Calculated properties

crystal, symmetry, case, experiment, theory, result
trigonal Ga4TeSe2S, P3m1, -, -, PBE+D3(BJ), cell length a 3.815 angstrom; unit-cell edge length c 15.97 angstrom
sulvanite copper niobium sulfide, -, "P_S defect, doped with 12.5% phosphorus", -, PBEsol, cell length a 5.414 angstrom; mean distance between the dopant and its 4 nearest neighbours 2.327 angstrom; ΔV_atom/V_atom 0.058 %
InAlPAs, Pmm2, "Mg substituting for Al, 1 in 8", -, r2SCAN, cell length a 4.086 angstrom; b-axis lattice constant 4.113 angstrom; unit-cell edge length c 5.808 angstrom; mean distance between the dopant and its 4 nearest neighbours 2.552 angstrom; ΔV_atom/V_atom 1.014 %
hexagonal Co2CuAg, P-6m2, "Au_Co defect (next to 6 Co and 6 Cu), doped with 25% gold", -, PBEsol, cell length a 2.659 angstrom; unit-cell edge length c 17.44 angstrom; mean distance between the dopant and its 12 nearest neighbours 2.704 angstrom; ΔV_atom/V_atom 7.378 %
orthorhombic Sn4SiGe5, Imm2, -, -, r2SCAN, cell length a 4.246 angstrom; b-axis lattice constant 4.251 angstrom; unit-cell edge length c 30.20 angstrom
trigonal Sn2SSe3, P3m1, "P_S defect, substitution level 1/4", -, PBE+D3(BJ), cell length a 3.839 angstrom; unit-cell edge length c 11.30 angstrom; mean distance between the dopant and its 3 nearest neighbours 2.642 angstrom; ΔV_atom/V_atom -2.887 %
rhombohedral Al2NP, R3m, -, -, PBE, cell length a 3.480 angstrom; unit-cell edge length c 17.50 angstrom
rhombohedral Pb3CdTe4, R-3m, "In_Cd defect, substitution level 1/4", -, PBEsol, cell length a 4.481 angstrom; unit-cell edge length c 43.94 angstrom; mean distance between the dopant and its 6 nearest neighbours 3.096 angstrom; ΔV_atom/V_atom 0.490 %
akimotoite (MgSiO3), R-3, -, "a = 4.728, c = 13.559 Å (ilmenite type), density 3.81 g/cm³ (ilmenite type, from unit cell)", r2SCAN, cell length a 4.730 angstrom; unit-cell edge length c 13.54 angstrom; theoretical density 3.813 g/cc; average nearest-neighbor distance ⟨dNN⟩ 1.810 angstrom; minimum interatomic distance 1.764 angstrom
monoclinic PdNiGeSi, P2_1, -, -, r2SCAN, cell length a 4.563 angstrom; b-axis lattice constant 4.379 angstrom; unit-cell edge length c 5.690 angstrom; theoretical density 7.773 g/cc; average nearest-neighbor distance ⟨dNN⟩ 2.375 angstrom; cell angle beta (conventional cell) 92.55 °
hexagonal Zr2Mo2C3Si, P6_3mc, "Sc_Zr defect (6-fold site), doped with 8.33% scandium", -, r2SCAN, cell length a 3.199 angstrom; unit-cell edge length c 23.18 angstrom; mean distance between the dopant and its 6 nearest neighbours 2.310 angstrom; ΔV_atom/V_atom -0.314 %
cubic Mo6AlSi, Pm-3, -, -, PBE, cell length a 4.938 angstrom
monoclinic Sc4InAl2N7, Cm, -, -, PBE, cell length a 13.67 angstrom; b-axis lattice constant 3.135 angstrom; unit-cell edge length c 7.710 angstrom; theoretical density 4.856 g/cc; average nearest-neighbor distance ⟨dNN⟩ 2.160 angstrom; cell angle beta (conventional cell) 112.4 °
MgZn2O3, P3m1, "Ni substituting for Zn (site 1 of 4), 1 in 12", -, PBEsol, cell length a 3.257 angstrom; unit-cell edge length c 15.47 angstrom; mean distance between the dopant and its 4 nearest neighbours 1.946 angstrom; ΔV_atom/V_atom -0.183 %
orthorhombic chromium monoboride (CrB), Cmcm, "P_B defect, substitution level 1/12", -, PBEsol, cell length a 2.917 angstrom; b-axis lattice constant 7.811 angstrom; unit-cell edge length c 2.954 angstrom; mean distance between the dopant and its 2 nearest neighbours 1.963 angstrom; ΔV_atom/V_atom 3.357 %
orthorhombic WMoGe2Si2, Amm2, "Hf_W defect, doped with 16.7% hafnium", -, r2SCAN, cell length a 4.634 angstrom; b-axis lattice constant 4.639 angstrom; unit-cell edge length c 8.044 angstrom; mean distance between the dopant and its 10 nearest neighbours 2.710 angstrom; ΔV_atom/V_atom 1.433 %
orthorhombic palladium monogermanide, -, "Si_Ge defect, doped with 12.5% silicon", -, PBE, cell length a 5.816 angstrom; b-axis lattice constant 3.576 angstrom; unit-cell edge length c 6.311 angstrom; mean distance between the dopant and its 8 nearest neighbours 2.633 angstrom; ΔV_atom/V_atom -1.095 %
trigonal B3N2P, P3m1, "O_N defect (site 1 of 2), doped with 5.56% oxygen", -, PBEsol, cell length a 2.764 angstrom; unit-cell edge length c 6.948 angstrom; mean distance between the dopant and its 4 nearest neighbours 1.794 angstrom; ΔV_atom/V_atom 0.558 %
W3Ge2Si4, I4/mmm, "Al substituting for Ge, 25% Al", -, PBE, cell length a 3.259 angstrom; unit-cell edge length c 24.13 angstrom; mean distance between the dopant and its 10 nearest neighbours 2.685 angstrom; ΔV_atom/V_atom -0.156 %
trigonal TaSi2C3, P3m1, "Al_Ta defect, substitution level 1/4", -, PBEsol, cell length a 3.147 angstrom; unit-cell edge length c 7.981 angstrom; mean distance between the dopant and its 4 nearest neighbours 2.009 angstrom; ΔV_atom/V_atom -1.471 %
trigonal Zn2STe, P3m1, -, -, PBEsol, cell length a 4.038 angstrom; unit-cell edge length c 6.646 angstrom; theoretical density 5.138 g/cc; average nearest-neighbor distance ⟨dNN⟩ 2.402 angstrom; minimum interatomic distance 2.314 angstrom
tetragonal Sr2HfRuO6, I4/m, -, -, PBEsol, cell length a 5.614 angstrom; unit-cell edge length c 8.052 angstrom; theoretical density 7.208 g/cc; average nearest-neighbor distance ⟨dNN⟩ 2.108 angstrom; minimum interatomic distance 1.972 angstrom
hexagonal Al2B2N2AsP, P-6m2, -, -, PBE+D3(BJ), cell length a 3.206 angstrom; unit-cell edge length c 13.00 angstrom
wurtzite InN, P63mc, under -1.5% of biaxial strain in the (0001) plane, "unstrained InN (wurtzite, P63mc): a = 3.54, c = 5.74 Å", PBEsol, cell length a 3.478 angstrom; unit-cell edge length c 5.794 angstrom